Computed values

Within r2SCAN meta-GGA, La incorporated on the In sublattice in bixbyite In2O3 (space group Ia-3) (In(C2) site, q = +2) (remark: rough, as an atom is too loosely held to be harmonic) is found to have an on-site force constant of La (softest direction) of 13.9 eV/Å², an on-site force constant of La (intermediate direction) of 17.4 eV/Å² and an on-site force constant of La (stiffest direction) of 22.7 eV/Å².